Simulation summary

Crystal; Case; Functional; Remark; Height z (z = 0 at the top heavy atom of the adsorbate-free surface) [Å]
pristine (10-10)-oriented slab of wurtzite-phase ZnO; "F atom (in F5W; bonded to W; F-W 1.87 Å) of the adsorbed product of the step WF6 → WF5* + F*, surface concentration Γ = 0.75 nm⁻²"; r2SCAN+rVV10; the product may have lower forms; 3.8
clean m-HfO2(001); "F atom (bonded to C; F-C 1.36 Å; one of 3 alike) of intact adsorbed hexafluoroacetylacetone (enol), surface concentration Γ = 0.95 nm⁻²"; r2SCAN+rVV10; "the surface is metastable, as it has a lower form; at best metastable, as a reacted form is lower; a bond of the surface opens"; 2.1
distorted cubic TaN(100) without adsorbates; "N atom (bonded to 2 C and Zr, and to Ta of the surface; N-C 1.47 to 1.48 Å, N-Zr 2.33 Å, N-surface Ta 2.33 Å; one of 2 alike) of intact adsorbed Zr(NEtMe)4, surface concentration Γ = 0.65 nm⁻²"; r2SCAN+rVV10; "the thin slab distorts; the surface is metastable, as it has a lower form"; 1.8
α-Al2O3 (0001) (hydroxylated, bridging OH: 15.3 nm⁻²); "O atom (in C10H14IrO4; bonded to C and Ir; O-C 1.28 Å, O-Ir 2.04 Å) of the adsorbed product of the step O-H* + Ir(acac)3 → O-Ir(acac)2* + Hacac, surface concentration Γ = 0.73 nm⁻²"; r2SCAN+rVV10; the product may have lower forms; 2.5